At the PBEsol level, RuCu3Co5 (I-4m2, tetragonal) shows a density of states within about 0.2 eV of the Fermi level of 1.008 states/eV per atom, a spin polarisation near the Fermi level of -27.40 % and a largest spin moment on one atom of 1.762 μB.
At the MVS level, a 2D sheet of TaTiS2Se2 shows a density of states within about 0.2 eV of the Fermi level of 0.337 states/eV per atom, a spin polarisation near the Fermi level of 83.84 % and a largest spin moment on one atom of 0.358 μB.
At the HSE06 level, NiTeBr (R3m, rhombohedral) (in the RhTeBr lattice) shows a density of states within about 0.2 eV of the Fermi level of 0.363 states/eV per atom, a spin polarisation near the Fermi level of 99.70 % and a largest spin moment on one atom of 1.282 μB.
According to r²SCAN+SOC, Hf2ReMn3 (R-3m, rhombohedral) (remark: doubtful) has a density of states within about 0.2 eV of the Fermi level of 0.540 states/eV per atom, a largest spin moment on one atom of 2.162 μB and a largest orbital moment on one atom, in size of 0.080 μB.
According to mTASK, MgZrCu (P4/nmm, tetragonal) has a density of states within about 0.2 eV of the Fermi level of 0.321 states/eV per atom.
According to optB88-vdW+U, ZnMnO2F2 (Cmmm) has a density of states within about 0.2 eV of the Fermi level of 0.533 states/eV per atom, a spin polarisation near the Fermi level of 99.95 % and a largest spin moment on one atom of 3.516 μB.
According to LDA, PbSnGePAs (P1, triclinic) has a density of states within about 0.2 eV of the Fermi level of 0.213 states/eV per atom, a shear modulus (Hill average) of 12.53 GPa, a Young's modulus (Hill average) of 34.77 GPa, a Poisson's ratio (Hill average) of 0.387, a longitudinal speed of sound in a polycrystal of 3.191 km/s and a transverse speed of sound in a polycrystal of 1.369 km/s.
According to HSE06, Rh2CoSn (I4/mmm, tetragonal) has a density of states within about 0.2 eV of the Fermi level of 0.283 states/eV per atom, a spin polarisation near the Fermi level of 0.15 % and a largest spin moment on one atom of 2.315 μB.
According to r²SCAN+D3(BJ), Ga3AlPSb3 (R3m, rhombohedral) has a density of states within about 0.2 eV of the Fermi level of 0.032 states/eV per atom.
According to LDA, MoSi4C5 (R3m, rhombohedral) ((0001) biaxial strain, ε = +0.5%) has a density of states within about 0.2 eV of the Fermi level of 0.134 states/eV per atom.
At the PBEsol level, IrPtNi3Al5 (P4mm, tetragonal) ((001) biaxial strain, ε = -1.2%) shows a density of states within about 0.2 eV of the Fermi level of 0.341 states/eV per atom, an energy relative to the unstrained cell of 1.673 meV/atom and a mean in-plane stress, positive in tension of -1.594 GPa.
According to PBEsol, MnFe2Al3 (Cmmm, orthorhombic) has a density of states within about 0.2 eV of the Fermi level of 0.874 states/eV per atom, a spin polarisation near the Fermi level of -65.80 %, a largest spin moment on one atom of 2.291 μB, a magnetocrystalline anisotropy (positive for an easy axis) of -0.012 meV/atom, a magnetocrystalline anisotropy per volume (positive for an easy axis) of -0.167 MJ/m³ and an orbital moment of the most magnetic element of 0.033 μB.